According to HSE06 on r2SCAN+rVV10 geometries, a free-standing (110) slab of tetragonal (P42/nmc) ZrO<sub>2</sub> with 6 cation layers (planes indexed using lattice constants 3.6, 3.6, 5.2 Å, after adsorption of 2 HCl on each face of the 26 Å² cell) (remark: not checked against measurements; the bare film is only metastable; it may have no barrier to the lower form; only metastable) has an adsorption energy per HCl relative to the bare film (negative if favorable) of -1.397 eV.
According to one-shot HSE06 on r2SCAN+rVV10 orbitals and geometries, a free-standing (001) slab of tetragonal (P42/nmc) Hf<sub>0.5</sub>Zr<sub>0.5</sub>O<sub>2</sub> with 6 cation layers (indexed with a = 3.6 Å, b = 3.6 Å, c = 5.2 Å, alternating Hf/Zr layers, coverage of 4 H<sub>2</sub>O per 26 Å² surface cell on each side) (remark: the same calculation in r2SCAN+rVV10 missed its lab check; the bare film is only metastable; it may have no barrier to the lower form; only metastable) has an adsorption energy per H<sub>2</sub>O relative to the bare film (negative if favorable) of -0.703 eV.